First-principles data

2-atom Bi cluster on bare CoSi2(111), ending in a Si-Co-Si trilayer, lowest-energy isomer identified, without surface reaction | r2SCAN+rVV10 (remark: this method missed its lab check) | average adatom–adatom binding energy per atom of the cluster, isolated-adatom reference (positive = attractive) -0.35 eV | E_detach (one atom to an isolated adatom) -0.69 eV | per-atom atomization energy of the supported cluster, to free atoms and the bare surface 3.45 eV
one S atom on free-standing pristine graphene | r2SCAN+rVV10 (remark: barely checked against measurements) | atomic binding energy at the strongest binding site (free-atom reference, exothermic positive) 0.57 eV
AuAl2 (space group Fm-3m), Ru on Al's site | PBEsol on r2SCAN geometries (remark: not checked against measurements) | Ru impurity formation energy, referenced to bulk Ru and bulk Al 2.25 eV
TaN (space group P-6m2), point defect In_N | optB86b-vdW on r2SCAN geometries (remark: not checked against measurements; may not be converged with the cell's size) | E_sol(In) vs. bulk In and N2 13.38 eV
an O vacancy in amorphous Ga2O3, 180-atom sample no. 4, Fermi level at the conduction band minimum, against ½O2 | HISS (remark: a learned potential made the glass; not checked against measurements) | lowest defect formation energy over all sites, charge state +2 4.36 eV
4H-SiC (P63mc) doped with 7.6×10²⁰ cm⁻³ Pb (1.56% of the C sublattice), ordered array of neutral impurities on hexagonal (h) sites, 4 nearest-neighbor Si, pure host's r2SCAN lattice, local symmetry 3m, spin-orbit coupling neglected | HSE06 on r2SCAN geometries (remark: not checked against measurements; another form is close in energy, and other methods may prefer it) | no. of free carriers per dopant (host conduction or valence band) 0.00
CH3OH* → CH3O* + H* on Ir(211) already carrying 12.8 × 10¹⁴ F adatoms/cm², lateral cell area: 1.09 nm² | r2SCAN+rVV10//rev-vdW-DF2 (remark: the same calculation in rev-vdW-DF2 missed its lab check on clean surfaces' barriers; the barrier may be far too high, as the path may not begin at the reactant's lowest pose; any barrier to entering the layer is left out) | transition-state energy relative to the gas-phase reactant 0.07 eV
amorphous In-Zn-O with In:Zn = 1:3, O atom (bonded to 1 In and 3 Zn; 1.96 Å from the defect) at interstitial H (charge +1; as a hydroxyl; nearest metals Zn at 2.3 Å, Zn at 2.5 Å, Zn at 2.5 Å, Zn at 2.5 Å and In at 2.6 Å) | r2SCAN (remark: not checked against measurements; a learned potential made the glass; without the cell's charged background, about 0.2 eV higher per unit of positive charge; with the core hole its sign may differ) | initial-state chemical shift of the O 1s binding energy from its mean in the defect-free film 0.20 eV | ΔE_B(O 1s, initial state) with respect to the same site in the defect-free cell 0.20 eV
dissociation of SiHCl3* into SiCl3* and H* on the Si-terminated Mo3Si(110) surface precovered with 8.9 Si atoms/nm², lateral cell area: 1.35 nm² | harmonic transition-state theory on RPBE//rev-vdW-DF2 (remark: may be too fast, as any rise to the separated fragments isn't counted) | log10 of the probability of reaction per surface impingement from the gas at 300 °C -14.0
monoclinic HfO2 (space group P21/c), vacancy of O next to a vacancy of O, on the O site with 4 Hf neighbours at a mean 2.20 Å and the O site with 3 Hf neighbours at a mean 2.08 Å, net spin 1 μB at charge +1 and 0 μB at charge 0 | DD-r2SCAN (remark: such values missed their lab check) | luminescence band width at 0 K for capture of an electron by the defect with charge +1 0.43 eV
Mo on W's site in free-standing monolayer WS2 (2H) under 2% biaxial tension | r2SCAN+rVV10 (remark: a lower bound, as the guest's own compounds aren't counted; not checked against measurements) | neutral defect formation energy (W-rich, Mo from bcc Mo) -0.26 eV | neutral defect formation energy (S-rich, Mo from bcc Mo) -2.77 eV
rutile GeO2 (space group P42/mnm), point defect Ca_Ge | r2SCAN with HSE06 band edges + a polaron self-interaction correction | zero-phonon line energy E_ZPL for capture of an electron by the defect with charge -1 2.40 eV | Franck-Condon shift d_FC for capture of an electron by a center of charge -1 1.14 eV | average phonon energy for electron capture in charge state -1 65 meV | lower-bound estimate of the Huang–Rhys parameter S for electron trapping in charge state -1 17.6 | classical CC-diagram barrier to nonradiative electron trapping by a defect of charge -1 0.35 eV | luminescence band width at room temperature for capture of an electron by the defect with charge -1 0.69 eV
HfZrO4 (space group Pc), Cr on Hf's site, polar orthorhombic phase, Hf and Zr in alternate (001) planes, charge 0, spin 1, about C1 symmetry, nucleus: Cr with 6 O at 1.79 to 2.15 Å, part of the defect and with the most spin | DD-PBE0 on HSE06 geometries (remark: not checked against measurements) | chromium-53 nuclear quadrupole coupling constant (NQCC) 25.2 MHz
O vacancy in the near-interface region of amorphous HfO2 on a single WS2 layer, at a depth of 2.2 Å in amorphous HfO2 from interface 2, 3-fold coordinated by Hf | HISS (remark: one site in one model; shallow levels aren't counted; a lower structure may be missing) | q (stable for all E_F in the 1L-WS2 gap) 2 e
Co(0001) (clean surface), Br atom (bonded to 3 Co of the surface; one of 2 alike) of reacted Br2 (split into 2 × Br (on Co)), areal coverage of 1.19 per square nanometer | RPBE ΔSCF on r2SCAN+rVV10 geometries (remark: not checked against measurements; other products may be lower) | Br 3d5/2 XPS BE shift (ref. Br bonded to Br in Br2 gas, adsorbate-free surface WF added) -3.49 eV
MgO (space group Fm-3m), N_O–H_i center, charge +1, spin 1/2, about Cs symmetry, nucleus: O with 6 Mg at 2.05 to 2.12 Å, 3.0 Å from the atom with the most spin, mean of 2 alike | PBEsol on HSE06 geometries | ¹⁷O Fermi contact term -0.11 MHz | anisotropic ¹⁷O hyperfine coupling constant b (A∥ = a + 2b) -3.25 MHz | ¹⁷O nuclear quadrupole coupling e²Qq/h -0.31 MHz | integrated spin magnetization in the atom's Voronoi volume 0.019 electrons
amorphous InGaZnO4 of low density (5.53 g/cm³), O atom (bonded to 1 In and 3 Zn; 3.05 Å from the defect) at two interstitial H from a split H2 (charge 0; as one H on metal and a hydroxyl; the metals nearest to either H are Zn at 1.7 Å, Zn at 1.7 Å, Zn at 2.3 Å, Ga at 2.4 Å and Ga at 2.6 Å) | r2SCAN (remark: not checked against measurements; a learned potential made the glass; with the core hole its sign may differ) | initial-state chemical shift of the O 1s binding energy from its mean in the defect-free film 0.27 eV | ΔE_B(O 1s, initial state) with respect to the same site in the defect-free cell 0.15 eV
reaction 5 Mo(CO)6(g) + 3/2 Si2Cl6(g) + 9/2 H2(g) → Mo5Si3(s) + 30 CO(g) + 9 HCl(g) | rev-vdW-DF2 (remark: this method missed its lab check, putting depositions too far uphill) | ΔE_elec of reaction 28.85 eV | reaction Gibbs energy at 200 °C with all gaseous species at partial pressures of 1 bar 7.91 eV | reaction Gibbs energy at 300 °C with all gaseous species at partial pressures of 1 bar 3.89 eV | reaction Gibbs energy at 400 °C with all gaseous species at partial pressures of 1 bar -0.06 eV
RhSi (space group Pnma), vacancy-mediated migration of beryllium, substitutional on the Si site, paired with a Si vacancy, b < a < c setting | PBEsol on r2SCAN geometries (remark: not checked against measurements; activation energies built on it missed their lab check) | migration energy along [010] 0.83 eV | upper-bound activation energy for migration in three dimensions 1.80 eV | E_saddle,max (solute hops) − E_min (solute–vacancy pair) 0.83 eV
Zr(CH3C(CH2)CH3)Cl3 adsorbed on Al-terminated D023-ZrAl3(110) | r2SCAN+rVV10//rev-vdW-DF2 (remark: the same calculation in rev-vdW-DF2 missed its lab check) | formation energy ΔE_f with respect to solid zirconium and gaseous CH4, HCl and H2 -3.76 eV
an extra Pt atom in amorphous HfO2, charge +3, Fermi level at mid-gap, mean over cells' lowest sites | r2SCAN (remark: not checked against measurements; a learned potential made the glass) | dissolution energy relative to bulk Pt 4.61 eV | solution energy relative to a free platinum atom -1.06 eV
amorphous In-Ga-Zn oxide (In:Ga:Zn = 1:1:4), H atom (of a hydroxyl; nearest O at 1.002 and 1.59 Å; its O has Zn at 2.04 Å (which has 5 O), Zn at 2.04 Å (4 O), Zn at 2.09 Å (4 O)) at interstitial H (charge -1; as a hydroxyl; nearest metals Zn at 2.3 Å, Zn at 2.5 Å, Zn at 2.5 Å, Zn at 2.6 Å and Ga at 2.9 Å) | r2SCAN (remark: such values missed their lab check, which had only other elements; a learned potential made the glass; it may ionize in a larger cell; metals trap two of the electrons, and in HSE06 such forms are almost never as stable as charge +1; includes a lasting rearrangement of the glass) | C_Q(²H) 0.185 MHz | quadrupolar asymmetry 0.06
non-crystalline In–Ga–Zn oxide with [In]:[Ga]:[Zn] = 2:3:1, O atom (neighbours Ga at 1.86 Å (which has 4 O), Ga at 1.91 Å (4 O), In at 2.10 Å (5 O); 1.48 Å from the defect) at an O vacancy (charge +2; the missing O was bonded to 1 In and 2 Ga; nearest metals Ga at 1.9 Å, In at 2.0 Å, Ga at 2.2 Å, In at 2.9 Å and Ga at 3.6 Å) | r2SCAN (remark: such values missed their lab check; a learned potential made the glass; includes a lasting rearrangement of the glass) | C_Q (e²qQ/h) of ¹⁷O 4.25 MHz | quadrupolar asymmetry 0.42
α-quartz SiO2, C_Si–Zr_Si center, charge +1, spin 1/2, about C1 symmetry, nucleus: Zr with 4 O at 1.90 to 2.07 Å, part of the defect, 2.98 Å from the atom with the most spin | DD-PBE0 on HSE06 geometries (remark: the isotropic part is numerically unsure by about 3 MHz; the isotropic part lacks core polarization) | ⁹¹Zr isotropic hyperfine coupling constant 0.65 MHz